DFT results

With r²SCAN, we obtain for the (11-20) surface of HgZnSSe (P3m1) (4.1 Å film) an electron affinity of 3.78 eV.

With GGA-PBEsol, we obtain for the (100) surface plane of monoclinic InGaO3 (C2/m) (film 19.1 angstroms in thickness) an electron affinity of 4.97 eV.

Calculations on a free-standing 2D crystal of monoclinic Sb4AsTe4Br (Cm) (layer number N = 1) with HSE06 (remark: doubtful) yield an electron affinity of 4.49 eV.

Calculations on a free-standing 2D crystal of rhombohedral BiSbS3 (R3m) (layer number N = 1) with HSE06@PBE (remark: doubtful) yield an electron affinity of 5.04 eV.

Calculations on the (110) surface of chalcopyrite CuGaS2 (I-42d) (7.5 Å film) with r²SCAN yield an electron affinity of 3.69 eV.

In the lab, SiO2 (phase not stated) shows an electron affinity of 0.9 eV. Calculations on the (110) surface plane of stishovite (SiO2) (P4_2/mnm) (film 8.9 angstroms in thickness) with WC yield an electron affinity of 4.19 eV.

Calculations on a sheet of InSbSeSTe with PBE+D3 (remark: doubtful) yield an electron affinity of 5.10 eV.

With LAK, we obtain for the (010) surface of SnGeO4 (Cmmm) (6.6 Å film) an electron affinity of 6.12 eV.

Experiment gives GeTe (R3m) an electron affinity of 4.2 eV (2e+20 carriers per cm³, from Al-Al2O3-GeTe junction, tunnelling). With GGA-PBE, we obtain for the (11-20) surface plane of α-GeTe (film 16.6 angstroms in thickness) an electron affinity of 4.03 eV.

Calculations on the (110) surface plane of chalcopyrite Ga0.5Al0.5P (film 5.8 angstroms in thickness) with HSE06@PBE yield an electron affinity of 4.89 eV.

Calculations on the (11-20) surface of GaAlAs2 (R3m) (10.0 Å film) with r²SCAN yield an electron affinity of 4.29 eV.

Calculations on the (10-10) surface plane of trigonal Cu2InAlO4 (P-3m1) (film 10.6 angstroms in thickness) with LDA yield an electron affinity of 4.95 eV.